Simulation summary

formula  space group  functional  remark  result
Zr₂Cu₄Te₅S  #8  SCAN+rVV10  doubtful: it includes the strain energy of another functional's geometry  E_f -0.65 eV per atom
ZnMg₂PbSe₄  #6  SevenNet-l3i5 (machine-learned potential)  -  incompressibility 39 GPa